Calculated properties

formula & case & method & remark & result \\
\hline
bare Ru(0001) & reaction [C5H7O2]* + Ru(C6H6)(chd) → [C5H7O2]Ru(C6H6)* + chd (Ru(C6H6)(chd) = (benzene)(1,3-cyclohexadiene)ruthenium) at a full inhibitor layer of acetylacetone (enol) (bound by Hacac → C5H7O2* + ½ H2; 2.5 per nm²), 1.57 nm² cell & r²SCAN+rVV10 & not checked against measurements; from a constrained structure, not a true saddle & transition-state energy relative to the separated reactants 2.24 eV; activation barrier from the adsorbed state 3.12 eV \\
β-Si3N4(0001) with mixed OH/NH termination (6.0 and 6.0 groups per nm², respectively) & reaction O-[C3H9Si]* + Hf(NMe2)4 → O-Hf(NMe2)3* + [C3H9Si]NMe2 (Hf(NMe2)4 = tetrakis(dimethylamido)hafnium) at a full inhibitor layer of (dimethylamino)trimethylsilane (bound by SiMe3(NMe2) + H* → SiC3H9* + C2H7N; 2.0 per nm²), less one molecule per cell,, slab cell with a surface area of 1.50 nm² & ωB97M-V//r²SCAN+rVV10 & not checked against measurements; an unconfirmed saddle; the slab has a lower form & transition-state energy relative to the separated reactants 1.10 eV; activation barrier from the adsorbed state 2.51 eV \\
bare W(110) & reaction MoCl5 → MoCl4* + Cl* at a full inhibitor layer of butyltrihydroxysilane (bound by Si(nBu)(OH)3 → SiC4H11O3* + ½ H2; 5.4 per nm²), 1.48 nm² cell & optB88-vdW//r²SCAN+rVV10 & not checked against measurements; from a constrained structure, not a true saddle; the inhibitors move aside, over an unknown barrier & transition-state energy relative to the separated reactants 4.02 eV; ETS(inhibited) − ETS(uninhibited), each at its best site 10.02 eV \\
bare TiN(100) surface & reaction Mo(C6H6)2 → C12H11Mo* + H* (by C-H scission, on the surface's metal atoms), slab cell with a surface area of 1.16 nm² & rev-vdW-DF2//r²SCAN+rVV10 & r2SCAN+rVV10 missed its lab check on barriers; a structure isn't fully relaxed & transition-state energy relative to the separated reactants 0.48 eV \\
non-crystalline SiO2 with 4.1 surface OH groups per square nanometer & reaction C5H13O2Si* + H2 → C5H14O2Si + H* at a full inhibitor layer of trimethoxy(propyl)silane (bound by Si(nPr)(OMe)3 + H* → SiC5H13O2* + CH4O; 2.8 per nm²), slab cell with a surface area of 1.45 nm² & ωB97M-V//r²SCAN+rVV10 & r2SCAN+rVV10 missed its lab check on layers' densities and losses; one patch of a glass that a learned potential made; the slab has a lower form & transition-state energy relative to the separated reactants 2.64 eV; largest barrier from any local minimum along the path 2.66 eV; reaction energy with the products still adsorbed, referenced to the separated reactants 1.49 eV; reaction energy from the separated reactants to the separated products 2.19 eV; desorption energy of the gaseous by-product 0.70 eV \\
clean Mo(110) surface & reaction [C6H17N2Si]* + Mo(MeCp)(CO)2(NO) → [C6H17N2Si]Mo(MeCp)(CO)(NO)* + CO (Mo(MeCp)(CO)2(NO) = dicarbonyl(methylcyclopentadienyl)(nitrosyl)molybdenum) at a full inhibitor layer of bis(dimethylamino)dimethylsilane (bound by SiMe2(NMe2)2 → SiC6H17N2* + ½ H2; 2.0 per nm²), slab cell with a surface area of 1.54 nm² & rev-vdW-DF2//r²SCAN+rVV10 & not checked against measurements; an unconfirmed saddle & transition-state energy relative to the separated reactants 1.74 eV; activation barrier from the adsorbed state 2.34 eV \\
amorphous Al2O3 with 7.2 OH per nm² & reaction O-H* + MoO2Cl2 → O-MoO2Cl* + HCl at a full inhibitor layer of aniline (bound by aniline + OH* → C6H6N* + H2O; 4.5 per nm²), less one molecule per cell,, 1.11 nm² cell & optB88-vdW//r²SCAN+rVV10 & not checked against measurements; from a constrained structure, not a true saddle; one patch of a glass that a learned potential made; the slab has a lower form & transition-state energy relative to the separated reactants -0.06 eV; activation barrier from the adsorbed state 0.62 eV \\
amorphous HfO2 with 6.7 OH per nm² & reaction O-[C4H12NSi]* + HfI4 → O-HfI3* + [C4H12NSi]I at a full inhibitor layer of bis(dimethylamino)dimethylsilane (bound by SiMe2(NMe2)2 + H* → SiC4H12N* + C2H7N; 1.7 per nm²), less one molecule per cell,, 1.19 nm² cell & optB88-vdW//r²SCAN+rVV10 & not checked against measurements; one patch of a glass that a learned potential made & transition-state energy relative to the separated reactants 0.04 eV; activation barrier from the adsorbed state 1.43 eV; reaction energy with the products still adsorbed, referenced to the separated reactants -0.85 eV; reaction energy from the separated reactants to the separated products 0.22 eV \\